First-principles data

formula  space group  system  theory  remark  result
diamond-cubic germanium  No. 227  tungsten at a substitutional site, M_tot = 2 μ_B at q = 0, M_tot = 1 μ_B at q = -1  DD-r2SCAN  the spin is unsure; such values missed their lab check  full width at half maximum of the emission band at 0 K for hole capture at charge -1 0.08 eV
zircon-type hafnium silicate  -  complex formed by interstitial hydrogen and a silicon antisite on the hafnium site, charge +2, spin 1/2, about C1 symmetry, nucleus: Si with 4 O at 1.58 to 1.67 Å, 1.67 Å from the atom with the most spin  DD-PBE0 on HSE06 geometries  -  N↑ − N↓ in the atom's Voronoi cell -0.012 electrons
bond-breaking step CH3CH(CH3)OH* → CH3C(CH3)OH* + hydrogen adatom on ruthenium (0001) with a preadsorbed CH2CHCHCH2 density of 2.0 nm⁻²  -  slab cell with a surface area of 1.02 nm²  r2SCAN+rVV10//rev-vdW-DF2  the same calculation in rev-vdW-DF2 missed its lab check on clean surfaces' barriers  activation barrier relative to the adsorbed reactant 0.89 eV; change in transition-state energy from the clean surface, with both energies relative to the gas 0.39 eV
bare wurtzite ZnO(10-10)  -  reaction H2O → OH* + H* (dissociative adsorption), 1.34 nm² cell  r2SCAN+rVV10  -  dipole change Δp along the outward normal, adsorbed products vs. surface before the step 0.17 e Å
an O vacancy near the interface of Al2O3 on In-terminated InAs(001)  -  0.2 Å into the InAs from interface 2, the lower cation-terminated (001) face of InAs against Al2O3, at a site bonded to 1 Al + 2 In, Fermi level at the VBM of InAs, against O2 molecules  HISS  one site in one model; includes a wider rearrangement of the stack; not converged with the cell's size; an unsure charge correction; not checked against measurements  formation energy (q = +2) -0.04 eV
first intermediate in the cleavage of the In–P bond of the InP cluster model InCl2(H2O)-PH2 by HF in aqueous solution  -  3 further explicit waters, etchant at 1 mol/L, a path on which the metal first binds the new group; at this point: with the bond whole and no new group other than water on the metal  B3LYP-D4/C-PCM  -  In-P bond distance (bond to the leaving group) 2.674 Å
the gas-phase protolysis GaF3 + H2O2 → Ga(OOH)F2 + HF  -  -  ωB97X-D3(BJ)  -  length of the reacting Ga–F bond in the first reactant 1.73 Å; Ga-F Mayer BO (reacting bond, reactant 1) 1.06; Hirshfeld charge of Ga in the first reactant 0.83 e; d(H–O) of the reacting bond in the second reactant 0.97 Å; H-O Mayer BO (reacting bond, reactant 2) 0.98
ZB gallium arsenide  -  complex formed by a gallium vacancy and silicon replacing gallium, charge 0, Cs symmetry, local vibrational mode: the highest of 3  r2SCAN  the ground state's spin is unsure  mode kinetic energy fraction on the defect Si 0.82; squared amplitude of the normalised mass-weighted eigenvector on one As atom at a distance of 2.37 Å from the defect Si 0.11; squared amplitude of the normalised mass-weighted eigenvector on one As atom at a distance of 2.41 Å from the defect Si 0.05; angle between ⟨110⟩ and the displacement of the defect Si atom 7 degrees
clean Si-Co-Si trilayer-terminated CoSi2(111)  -  Hf atom (in HfI3; bonded to 3 I, and to 4 Si and 3 Co of the surface) of reacted HfI4 (split into HfI3 (on Co and Si) and I (on Co and Si)), coverage 0.91 × 10¹⁴ cm⁻²  r2SCAN+rVV10  other products may be lower  vertical position with respect to the top non-H surface atom prior to adsorption 1.5 Å
short-circuited TiN(111)/AlN(0001)/TiN(111) capacitor with a wurtzite film and Ti-terminated electrodes  -  8 cation planes thick, rock-salt TiN strained to fit the film, abrupt single-domain model, with 2/3 N added for each outermost cation at its top interface, polarized away from the top interface  LDA on r2SCAN+rVV10 geometries  not checked against measurements; an electrode reconstructed; includes any change in the interface's reconstruction  uncorrected E_form relative to the stoichiometric interface, with the nitrogen chemical potential set by N2 at 0 K 0.06 eV per N added
V_N near the SiO2/Al0.25Ga0.75N interface on the polar faces of Al0.25Ga0.75N  -  5.9 Å into the Al0.25Ga0.75N from interface 2 (N-face (000-1) Al0.25Ga0.75N against SiO2), site bonded to 2 Al + 2 Ga  HSE06  one site in one model  total spin magnetization in charge state +3 0.00 μB; minimum Al-Ga distance across the vacancy (q = +3) 3.93 Å
clean RuAl(110) surface  -  ordered monolayer of the thiol C12H26S (R-SH → RS* + ½ H2, R = dodecyl), packing density 3.99 molecules/nm², 1 per supercell  rev-vdW-DF2  r2SCAN+rVV10's magnetism here may be an artefact  number of gauche defects in the chains 0 per cell; average number of bonds to the surface 2 per molecule; mean d(S_mol–Ru_surf) 2.33 Å
zinc-blende boron nitride  -  complex formed by carbon replacing nitrogen and carbon replacing boron, charge 0, atom: C with 1 C at 1.50 Å and 3 B at 1.58 Å, part of the defect  PBEsol ΔSCF on r2SCAN geometries  such values missed their lab check  C 1s core-level binding energy shift relative to substitutional C on the N site in charge state -1 2.04 eV
zinc-blende ZnS  -  zinc vacancy, M_tot = 1 μ_B at q = +1, M_tot = 0 μ_B at q = 0  HISS  the carrier changes its orbital on the way; such barriers missed their lab check, and real ones can be far lower  activation barrier for capture of a hole at charge 0, Marcus model 0.01 eV
reaction Ni(dmap)2(g) + 3/2 [Al(CH3)2Cl]2(g) → NiAl(s) + 1/2 Al(dmap)(CH3)2(g) + 3/2 Al(dmap)Cl2(g) + 5 CH3(g)  -  dmap: 1-dimethylamino-2-propoxide  RPBE//rev-vdW-DF2  this method missed its lab check, putting depositions too far uphill  reaction energy from total electronic energies 4.72 eV; Gibbs reaction energy at 200 °C, all gases at 1 bar each 1.11 eV; Gibbs reaction energy at 300 °C, all gases at 1 bar each 0.46 eV; Gibbs reaction energy at 400 °C, all gases at 1 bar each -0.18 eV
CoCp2 adsorbed on bare β-Ga2O3(010)  -  coverage 0.73 per nm², reacted: split into CoC5H5 (on O) and C5H5 (on Ga), 5 Co-C bonds opened  ωB97M-V//r2SCAN+rVV10  not checked against measurements; the surface is metastable, as it has a lower form; other products may be lower  reactive adsorption energy from the gas (negative if exothermic) -2.44 eV
gaseous Ga(SiH3)2  -  name: bis(silyl)gallium  binary-encounter-Bethe (BEB) theory on G0W0 levels//ωB97X-D3(BJ)  this method missed its lab check  peak electron-impact total ionization cross section (TICS) 13.6 Å²
cleavage of the In–O bond by aqueous OH⁻ in the In(OH)2(H2O)-OIn(OH)2(H2O) cluster model of In2O3  -  3 additional explicit water molecules, 1 M etchant, hydrolysis  LC-ωPBE-D3(BJ)/SMD//B3LYP-D4  this method missed its lab check; the change with temperature is unreliable; the metal has fewer neighbors than in many solids, so may react far more easily than its film; the metal may hold too few waters; ωB97M-V's barriers on metals are below measured ones; forms with a further bridge, which can be much lower, were left out  base-10 logarithm of the per-bond Eyring rate in s⁻¹ at 80 °C and an etchant concentration of 1 mol L⁻¹ 8.9
titanium monosilicide (TiSi)  No. 62  interstitial helium, He dissolved from He gas into its most stable position, adjacent to 4 Ti and 2 Si  r2SCAN+rVV10 on rescaled r2SCAN geometries  not checked against measurements  dissolution energy neglecting zero-point vibrations 3.88 eV; energy of dissolution (r2SCAN ZPVE included) 3.97 eV
initially bare β-Si3N4(10-10), then modified (2 N replaced by 3 O: 0.8 per nm²)  -  recoil ejection of Si from the surface, kick along the outward normal to the Si atom, which has 3 Si-N and 1 Si-O bonds to the surface and lies 2.20 Å below the highest atom, 1.32 nm² cell at 0 K  PBEsol on r2SCAN geometries  not checked against measurements  rigid dissociation energy for loss of neutral Si (no atoms relaxed) 17.04 eV
single-layer H-MoTe2 atop polar single-layer CuGaP2Se6  -  √3×√3 on 1×1 cells, rotated by 30°, the polar layer strained to fit, the polar layer's dipole away from H-MoTe2, which lies on its side without the Cu  rev-vdW-DF2  not checked against measurements; the polarity is only the starting one, as the polar layer doesn't keep both  valence band edge referenced to the upper vacuum level -5.045 eV; conduction band minimum relative to the top vacuum level -4.406 eV
ZnEt2 adsorbed on hydroxylated tetragonal SrTiO3(001), SrO-ended, with 3.3 OH that bridge two Sr and 3.3 lattice OH per nm²  -  non-dissociative adsorption, θ = 0.83 nm⁻²  r2SCAN+rVV10  the real surface's reconstruction is left out; the surface is metastable, as it has a lower form; a bond of the surface opens  surface deformation energy 0.58 eV; ΔE_def of the adsorbate 0.99 eV; interaction energy of the deformed adsorbate and surface -3.39 eV; nonlocal dispersion component of E_ads -0.53 eV
otherwise H-covered Si(001)-2×1  -  band of the bend of GeH bonded to Ge and Si (the higher in wavenumber of 2 such; one mode per cell) at the reacting site after the step GeH3* → GeH* + H2(g) (at the two atoms of one dimer (Ge-GeH3 and Ge-H)), 2.4 nm² cell  r2SCAN+rVV10  not checked against measurements; the product may have lower forms  out-of-plane IR intensity per cell 1.2 km/mol
tantalum hemicarbide (Ta2C)  No. 164  niobium diffusion via vacancies, substitutional on the Ta site, paired with V_Ta  r2SCAN  not checked against measurements; activation energies built on it missed their lab check  E_m in the (001) plane 3.18 eV; upper-bound activation energy for migration in three dimensions 6.05 eV; highest transition-state energy among the impurity hops, referenced to the ground-state impurity–vacancy complex 2.64 eV